DFT results

formula & symmetry & method & formation energy [eV per atom] \\
\hline
HfTiSn & P4/nmm & r2SCAN & -0.41 \\
Co4Zn & I4/m & r2SCAN & 0.04 \\
Y3RhAu2Zn3 & P-62m & r2SCAN & -0.73 \\
Cr$_9$Sr$_6$O$_2$S$_{22}$ & R$\bar{3}$ & r2SCAN & -1.43 \\
AlSb$_3$Se$_6$ & P2$_1$/m & r²SCAN+rVV10 & -0.37 \\
Np$_2$KBr$_6$ & C2/m & r²SCAN+rVV10 & -1.80 \\
NpInCsCl$_6$ & P312 & r²SCAN+U & -1.92 \\
NiPd4CuGa2 & P4/mmm & r2SCAN & -0.44 \\
GdAgSeS & P21 & r2SCAN & -1.47 \\
Ga$_2$PtZr & Cmcm & r2SCAN & -0.86 \\
RhTi$_2$Si$_2$ & C2/m & r2SCAN & -0.88 \\
CsTi$_2$P$_3$O$_{10}$F$_4$ & P2/c & r2SCAN & -2.92 \\
Nb$_2$NpO$_8$ & C2/m & r2SCAN & -2.90 \\
Rb$_5$KF$_5$ & C2/m, no. 12 & r²SCAN+rVV10 & -2.59 \\
CuNi$_2$Cr & P4/mmm & r2SCAN & 0.02 \\
SnTiMn$_2$ & P4/mmm & r2SCAN & -0.19 \\
EuMg$_2$Al$_2$N$_4$ & Cm, no. 8 & r2SCAN & -1.25 \\
PtZn$_3$Eu$_4$Ba$_4$O$_{15}$ & P6$_3$mc & r2SCAN & -2.50 \\
Li3Ce2PuS6 & C2/m & r2SCAN & -2.00 \\
L12 Ni$_3$Cr & Pm$\bar{3}$m & r2SCAN & 0.02 \\
La4GaSi3 & Pmm2 & r2SCAN & -0.79 \\
Co$_3$W$_2$Si & P6$_3$/mmc & r2SCAN & -0.17 \\
AcH$_2$F & P6$_3$/mmc & r2SCAN & -1.94 \\
Cu$_2$AcSrF$_8$ & I$\bar{4}$ & r2SCAN & -3.17 \\
Na$_2$CsSbCl$_6$ & R3 & r²SCAN+rVV10 & -1.75 \\
Al$_2$VNb & I4/mmm & r2SCAN & -0.31 \\
VSnPbCl$_6$ & P$\bar{3}$1c & r²SCAN+U+rVV10 & -1.31 \\
Pd$_3$Li$_2$B & P4$_3$32 & r2SCAN & -0.45 \\
Nb2Rh3Pd3 & Pmmm & r2SCAN & -0.47 \\
Ba$_2$CuMnP$_4$O$_{14}$ & P1 & r²SCAN+U & -2.66 \\
GdSi & Pnma & r2SCAN & -0.84 \\
ScPdGa & P63/mmc & r2SCAN & -0.89 \\